Computed values

1. NH2/NH-terminated amorphous Si3N4 (4.3 NH2/nm², 4.3 NH/nm²), reaction [C4H11O3Si]* + Mo(CO)6 → [C4H11O3Si]Mo(CO)5* + CO at a full inhibitor layer of butyltrihydroxysilane (bound by Si(nBu)(OH)3 + NH2* → SiC4H11O3* + NH3; 3.4 per nm²), 1.16 nm² supercell: HSE06-D3(BJ)//r2SCAN+rVV10 (remark: not checked against measurements; from a constrained structure, not a true saddle; its edge-sharing tetrahedra may be unusually reactive; one patch of a glass that a learned potential made; the slab has a lower form) transition-state energy relative to the separated reactants 1.27 eV, reaction barrier from the adsorbed state 1.80 eV
2. amorphous SiO2 with 4.1 OH per nm², reaction [C4H10O2Si]H* + HfCl4 → [C4H10O2Si]HfCl3* + HCl at a full inhibitor layer of butyltrihydroxysilane (bound by Si(nBu)(OH)3 + H* → SiC4H11O2* + H2O; 2.8 per nm²), 1.45 nm² cell: r2SCAN+rVV10 (remark: not checked against measurements; one patch of a glass that a learned potential made; the slab has a lower form) transition-state energy relative to the separated reactants -0.81 eV, reaction barrier from the adsorbed state 0.82 eV, reaction energy before product desorption, relative to the separated reactants -0.96 eV, overall reaction energy, separated reactants to separated products -0.58 eV
3. bare W(110), reaction HfCp(NMe2)3 → Hf(C5H5)(NMe2)2* + NMe2* (HfCp(NMe2)3 = (cyclopentadienyl)tris(dimethylamido)hafnium) at a full inhibitor layer of ethanethiol (bound by EtSH → C2H5S* + ½ H2; 6.1 per nm²), 1.48 nm² cell: rev-vdW-DF2//r2SCAN+rVV10 (remark: not checked against measurements; from a constrained structure, not a true saddle) transition-state energy relative to the separated reactants 5.38 eV, reaction barrier from the adsorbed state 5.71 eV, increase in TS energy caused by the inhibitor, relative to the uninhibited surface, each at its best site 7.76 eV
4. Mo(110) (clean surface), reaction MoO2(acac)2 → C10H13MoO6* + H* (by C-H scission; MoO2(acac)2 = bis(acetylacetonato)dioxomolybdenum) at a full inhibitor layer of aniline (bound by aniline → C6H6N* + ½ H2; 2.6 per nm²), 1.54 nm² supercell: rev-vdW-DF2//r2SCAN+rVV10 (remark: not checked against measurements) transition-state energy relative to the separated reactants 0.52 eV, reaction barrier from the adsorbed state 1.54 eV, increase in TS energy caused by the inhibitor, relative to the uninhibited surface, each at its best site 6.35 eV
5. Ru(0001) (clean surface), reaction [C5H6O2]H* + HfCpCl3 → [C5H6O2]Hf(C5H5)Cl2* + HCl (HfCpCl3 = trichloro(cyclopentadienyl)hafnium) at a full inhibitor layer of acetylacetone (enol) (bound by Hacac → C5H7O2* + ½ H2; 2.5 per nm²), 1.57 nm² supercell: r2SCAN+rVV10 (remark: not checked against measurements; from a constrained structure, not a true saddle; the products lie above the transition state) transition-state energy relative to the separated reactants -0.19 eV
6. Cu(111) (clean surface), reaction [C5H7O2]* + Hf(NEtMe)4 → NEtMe* + [C5H7O2]Hf(NEtMe)3* (Hf(NEtMe)4 = tetrakis(ethylmethylamido)hafnium) at a full inhibitor layer of acetylacetone (enol) (bound by Hacac → C5H7O2* + ½ H2; 2.7 per nm²), less one molecule per cell,, 1.48 nm² supercell: rev-vdW-DF2//r2SCAN+rVV10 (remark: not checked against measurements; from a constrained structure, not a true saddle) transition-state energy relative to the separated reactants -0.77 eV, reaction barrier from the adsorbed state 0.20 eV
7. amorphous Al2O3 with a surface F density of 7.2 nm⁻², reaction HfCl4 → HfCl3* + Cl*, 1.11 nm² supercell: HSE06-D3(BJ)//r2SCAN+rVV10 (remark: r2SCAN+rVV10 missed its lab check on barriers; an unconfirmed saddle; one patch of a glass that a learned potential made; the slab has a lower form) transition-state energy relative to the separated reactants -1.44 eV
8. a-TiO2 with a surface OH coverage of 4.1 per nm², reaction O-H* + Ti(NMe2)4 → O-Ti(NMe2)3* + HNMe2 (Ti(NMe2)4 = tetrakis(dimethylamido)titanium) at a full inhibitor layer of butanethiol (bound by BuSH + OH* → C4H9S* + H2O; 2.7 per nm²), 1.46 nm² supercell: HSE06-D3(BJ)//r2SCAN+rVV10 (remark: not checked against measurements; a lower path may exist; a surface atom is drawn up, over an unknown barrier; from a constrained structure, not a true saddle; one patch of a glass that a learned potential made; the top may be a constrained point on the way into the layer) transition-state energy relative to the separated reactants -0.56 eV
9. a-HfO2 with a surface OH coverage of 6.7 per nm², reaction [C4H9S]* + Hf(MeCp)2Me(OMe) → Me* + [C4H9S]Hf(MeCp)2(OMe) (Hf(MeCp)2Me(OMe) = methoxo(methyl)bis(methylcyclopentadienyl)hafnium) at a full inhibitor layer of butanethiol (bound by BuSH + OH* → C4H9S* + H2O; 3.3 per nm²), 1.19 nm² supercell: r2SCAN+rVV10 (remark: not checked against measurements; one patch of a glass that a learned potential made) transition-state energy relative to the separated reactants 0.60 eV, reaction barrier from the adsorbed state 1.66 eV, reaction energy before product desorption, relative to the separated reactants 0.22 eV, overall reaction energy, separated reactants to separated products 0.64 eV